r²SCAN+SOC predicts that p-type conduction in K₂Pt(IO₃)₆ [R-3] (remark: The holes are so heavy that they may hop rather than move in bands, which the calculation assumes) has a thermopower S with 1e+18 carriers/cm³ at room temperature of 694 uV/K, a thermopower S with 1e+19 carriers/cm³ at room temperature of 495 uV/K, a thermopower S with 1e+20 carriers/cm³ at room temperature of 298 uV/K and a thermopower S with 1e+21 carriers/cm³ at room temperature of 105 uV/K.
DFT (r2SCAN) gives silicon(IV) oxide [C222] a stiffness matrix element C11 of 64.3 GPa, a stiffness matrix element C12 of 33.3 GPa, a stiffness matrix element C13 of -11.4 GPa, a stiffness matrix element C22 of 83.3 GPa, a stiffness matrix element C23 of -21.4 GPa and a stiffness matrix element C33 of 53.2 GPa.